Calculated properties

1. gas-phase ion-pair formation e⁻ + MoCl4(PMe3)2 → MoCl4(PMe3)⁻ + PMe3⁺ + e⁻: PBE0-D3(BJ)//ωB97X-D3(BJ) (remark: not checked against measurements) thermodynamic threshold (T = 0 K) 6.40 eV
2. gas-phase dissociative ionization e⁻ + MoCl3(OtBu) → MoCl2(OtBu) + Cl⁺ + 2 e⁻: B2GP-PLYP-D3(BJ)//ωB97X-D3(BJ) (remark: not checked against measurements) thermodynamic threshold (T = 0 K) 16.38 eV
3. gas-phase CO⁺ formation via e⁻ + Mo(CO)(NO) → Mo(NO) + CO⁺ + 2e⁻: CCSD(T)//ωB97X-D3(BJ) (remark: not checked against measurements; some of this molecule's thresholds have a large triples correction; a ground state's spin is unsure; spin-contaminated) thermodynamic threshold (T = 0 K) 15.24 eV
4. the gas-phase dissociative ionization e⁻ + AlMe2(iBu) → AlMe2 + iBu⁺ (rearranged) + 2 e⁻: B2GP-PLYP-D3(BJ)//ωB97X-D3(BJ) (remark: not checked against measurements) thermodynamic threshold (T = 0 K) 9.76 eV
5. the gas-phase dissociative electron attachment e⁻ + AlCl2(hfac) → AlCl(hfac)⁻ + Cl, hfac: hexafluoroacetylacetonato: ωB97M-V//ωB97X-D3(BJ) (remark: not checked against measurements; a ground state's spin is unsure) thermodynamic threshold (T = 0 K) 2.80 eV
6. the gas-phase dissociative ionization e⁻ + GaBr → Ga + Br⁺ + 2 e⁻: r2SCAN-D4//ωB97X-D3(BJ) (remark: not checked against measurements) thermodynamic threshold (T = 0 K) 16.06 eV
7. gas-phase CO⁺ formation via e⁻ + W(CO)5 → W(CO)4 + CO⁺ + 2e⁻: B2GP-PLYP-D3(BJ)//ωB97X-D3(BJ) (remark: not checked against measurements) thermodynamic threshold (T = 0 K) 16.02 eV
8. gas-phase NH2⁺ formation via e⁻ + HfCl(NH2) → HfCl + NH2⁺ + 2e⁻: ωB97M-V//ωB97X-D3(BJ) (remark: not checked against measurements; the spin-orbit correction may lower a closed shell slightly too much) thermodynamic threshold (T = 0 K) 15.65 eV
9. electron-induced dipolar dissociation of gaseous InOF into O⁻ and InF⁺: ωB97M-V//ωB97X-D3(BJ) (remark: not checked against measurements) thermodynamic threshold (T = 0 K) 10.42 eV
10. the gas-phase dissociative ionization e⁻ + SiMe(NH2)2 → Si(NH2)2⁺ + CH3 + 2 e⁻: CCSD(T)//ωB97X-D3(BJ) (remark: not checked against measurements) thermodynamic threshold (T = 0 K) 9.87 eV
11. F-loss channel forming SF2Cl⁻ in DEA to gaseous SF3Cl: r2SCAN-D4//ωB97X-D3(BJ) (remark: not checked against measurements) thermodynamic threshold (T = 0 K) 0.46 eV
12. the gas-phase dissociative electron attachment e⁻ + CoI → Co + I⁻: ωB97M-V//ωB97X-D3(BJ) (remark: not checked against measurements) thermodynamic threshold (T = 0 K) 0.01 eV
13. gas-phase electron-impact dissociative ionization e + CoOBr → CoBr⁺ + O + 2e: ωB97M-V//ωB97X-D3(BJ) (remark: not checked against measurements; unsure, as CCSD(T) disagrees) thermodynamic threshold (T = 0 K) 12.44 eV
14. gas-phase dissociative ionization e⁻ + GeMe(CF3) → GeMe + CF3⁺ + 2 e⁻: B2GP-PLYP-D3(BJ)//ωB97X-D3(BJ) (remark: not checked against measurements) thermodynamic threshold (T = 0 K) 11.83 eV
15. the gas-phase dissociative ionization e⁻ + La(SiH3)Cl2 → LaCl2⁺ + SiH3 + 2 e⁻: B2GP-PLYP-D3(BJ)//ωB97X-D3(BJ) (remark: not checked against measurements) thermodynamic threshold (T = 0 K) 8.27 eV
16. electron-induced dipolar dissociation of gaseous TeOF4 into F⁻ and TeOF3⁺: B2GP-PLYP-D3(BJ)//ωB97X-D3(BJ) (remark: not checked against measurements; a ground state's spin is unsure) thermodynamic threshold (T = 0 K) 10.71 eV